r2SCAN run on Y4Si3 [I-43d], (111) surface finished: surface formation energy = 1.4 J m⁻²
r2SCAN run on tetragonal TbFe₄Al₈ [No. 139] finished: ρ_calc = 5.23 g/cm³, energy relative to competing phases = -27 meV per atom, D(EF) = 0.48 per eV per atom
PBEsol run on (211) tetragonal Nb₄FeP surface [No. 124], without spin polarization finished: surface formation energy = 2.5 J m⁻²
r2SCAN run on 2H-CuAlO2 [P63/mmc] finished: ρ_calc = 5.14 g/cm³, energy relative to competing phases = -27 meV per atom, atomisation energy per atom = 5.58 eV/atom [lab value: CuAlO2 (rhombohedral, R-3m): density = 5.104 g/cm³ (X-ray)]
r²SCAN+U run on triclinic CuMgP₂O₇ [No. 2] finished: ρ_calc = 3.69 g/cm³, energy relative to competing phases = -12 meV per atom
r2SCAN run on (101̄) monoclinic Fe₃Ir₈ surface [No. 12] finished: work function φ = 4.6 eV
r²SCAN+rVV10 run on monoclinic Cu₂HgSnTe₂S₂ [No. 5] finished: V/N = 25 Å^3/atom
derived from the RPA on the volume (on r²SCAN's orbitals) run on SrZrO3 [Pnma] finished: density (RPA) = 5.46 g/cm³ [lab value: density = 5.48 g/cm³]
r2SCAN run on (101̄2) hexagonal V₂RuN surface [No. 194] finished: surface formation energy = 2.5 J m⁻²
r2SCAN run on antiperovskite Ca3BiN [Pm-3m] finished: bulk modulus B = 59 GPa
HSE06 run on trigonal SrGeTeO₆ [No. 149] finished: calculated direct band gap = 5.32 eV
r²SCAN+rVV10 run on ZnSiBi2 [I-42d], (114) surface finished: surface formation energy = 0.6 J m⁻²
r2SCAN run on (001) orthorhombic Ca₂PtSi₂ surface [No. 71] finished: work function φ = 2.3 eV
HSE06 run on trigonal NaAgCdSe₂ [No. 156] finished: calculated electronic band gap = 0.7 eV
r²SCAN+rVV10 run on (010) monoclinic C₆H₁₄N₄ surface [No. 14] finished: surface formation energy = 0.2 J m⁻²
r²SCAN+U run on CaV4O6 [P21/m] finished: ρ_calc = 4.90 g/cm³, energy relative to competing phases = 17 meV per atom
HSE06 run on Nd2Pt2O7 [Fd-3m] (remark: 4f levels left out) finished: calculated electronic band gap = 2.7 eV
r2SCAN run on CoNi4 [I4/mmm] finished: magnetic moment per atom = 1.0 μB/atom
r2SCAN run on monoclinic SrCaMgSi₂O₇ [No. 4] finished: magnetic moment per atom = 0.0 μB/atom
r2SCAN run on orthorhombic W₂B₃ [No. 44] finished: ρ_calc = 13.70 g/cm³, energy relative to competing phases = 73 meV per atom, atomisation energy per atom = 7.20 eV/atom, D(EF) = 0.25 per eV per atom
r2SCAN run on TaGa3 [I4/mmm] finished: exothermicity of the N₂ uptake reaction = 3.77 eV per molecule, gravimetric N₂ uptake in the first step = 3.6 %
diffusion Monte Carlo on cohesion (with LDA's fixed nodes, against r²SCAN) run on ScAlO3 perovskite [Pnma] finished: DMC correction to E_coh = -0.10 eV/atom
r2SCAN run on tetragonal Mn₃Ni₉Ga₄ [No. 123] finished: ΔHf = -0.4 eV/atom
r2SCAN run on (112) tetragonal Zr₂Si surface [No. 140] finished: surface formation energy = 2.1 J m⁻²